Calculated properties

| Formula | Case | Functional | Remark | Core-level Ru 3d5/2 binding-energy shift (relative to the substrate's own line) [eV] | Initial-state part of the Ru 3d5/2 shift (relative to the substrate's own line) [eV] | Final-state (screening) part of the Ru 3d5/2 shift (relative to the substrate's own line) [eV] |
|---|---|---|---|---|---|---|
| clean RuAl(110) | surface Ru atom (bonded to 6 Al and 4 Ru, and to Cl of the adsorbate; level with the adsorbate-free surface's top heavy atom; one of 3 alike) beside reacted WCl6 (split into Cl4W (on Al and Ru) and 2 × Cl (on Al and Ru)), coverage 1.00 per nm² | r2SCAN ΔSCF on r2SCAN+rVV10 geometries | its lab check passed, but had no case like this; other products may be lower | 0.02 | 0.11 | -0.09 |